Simulation summary

optB88-vdW run on Au3Ag2In2Sn3 intermetallic (space group Pm, #6), 6 GPa finished: density of states within about 0.2 eV of the Fermi energy = 0.351 states/eV per atom
MACE-MPA-0+D3(BJ) (machine-learned potential) run on ordered LiTa0.5Nb0.5O3 (space group R-3, #148) finished: formation energy = -2.78 eV per atom